Compound  Symmetry  System  Method  WF [eV]
(103)-oriented As2 S1 Sc3 surface  Immm  -  r²SCAN+rVV10  3.49
PtInGe  F-43m  (110) surface  r²SCAN+rVV10  4.64
YHf2N3  P-3m1  (10-13) surface  r2SCAN  2.46
PrTl2  Cmmm  (131) surface  r2SCAN  3.53